DFT results

With optB86b-vdW, we obtain for a 2D sheet of BiSbSe2Te an IP of 5.77 eV.

With DFT (PBEsol), we obtain for a 2D sheet of Sn2ZrHfS8 (lattice fixed to that of HfZrSn2Se8) an IP of 6.71 eV.

Calculations on a 2D sheet of BePS3 with revPBE yield an IP of 5.90 eV.

With SCAN, we obtain for a 2D sheet of CdSnSSe (biaxially strained in plane by +0.8%) (remark: doubtful) an IP of 4.42 eV.

Calculations on a 2D sheet of Sb2Te3 (biaxially strained in plane by +0.5%) with PBE+D3(BJ) yield an IP of 4.94 eV.

Calculations on a sheet of GeBi2Te4 with DFT (r2SCAN) yield an IP of 5.36 eV.

Calculations on a 2D sheet of PtSnS4 with hybrid DFT (HSE06) yield an IP of 6.79 eV.

Calculations on a 2D sheet of Ga2TeSe (uniaxial ε = +2% along the shortest lattice translation) with DFT (PBEsol) (remark: doubtful) yield an IP of 5.45 eV.

Calculations on a 2D sheet of WSSe with DFT (PBE) (remark: doubtful) yield an IP of 5.76 eV.

With DFT (PBEsol), we obtain for a 2D sheet of Pb2Mg3SiCl18 an IP of 7.89 eV.

With DFT (LDA), we obtain for a 2D sheet of As2S3 (lattice fixed to that of As2Se3) an IP of 5.78 eV.

With DFT (PBE), we obtain for a 2D sheet of TiPbBr6 (uniaxial ε = +3.2% along the shortest lattice translation) an IP of 6.58 eV.

With SCAN, we obtain for a 2D sheet of BiSbTe3 (biaxially strained in plane by +3%) an IP of 5.43 eV.

Calculations on a 2D sheet of CdP2SnS6 with DFT (r2SCAN) yield an IP of 5.73 eV.

Calculations on a 2D sheet of Ge2SeTe (biaxially strained in plane by +1%) with HSE06@PBE yield an IP of 4.49 eV.

With rev-vdW-DF2, we obtain for a 2D sheet of WMoSe4 an IP of 5.36 eV.

Calculations on a 2D sheet of MoW2S4Se2 (biaxially strained in plane by +1%) with DFT (PBEsol) (remark: doubtful) yield an IP of 5.87 eV.

With DFT (LDA), we obtain for a 2D sheet of MoWS4 an IP of 6.06 eV.

Calculations on a 2D sheet of ScSb3Te6 with hybrid DFT (HSE06) (remark: doubtful) yield an IP of 5.38 eV.

Calculations on a 2D sheet of CdCl2 with SCAN yield an IP of 8.38 eV.

With PBEsol+D3, we obtain for a 2D sheet of BiTeI (remark: doubtful) an IP of 5.54 eV.

With DFT (PBE), we obtain for a 2D sheet of ZrSSe an IP of 5.86 eV.

With HSE06@PBE, we obtain for a 2D sheet of ZrSe2 (uniaxially strained in-plane by +6%, normal to a shortest lattice vector) an IP of 5.95 eV.

Calculations on a sheet of BiGaS3 with PBE+D3(BJ) yield an IP of 6.01 eV.